TiRh2Au6 [Immm]; LDA (remark: doubtful: it includes the strain energy of another functional's geometry); mixing energy relative to TiRh$_8$ and TiAu$_8$ in the I4/mmm structure 31.49 meV atom⁻¹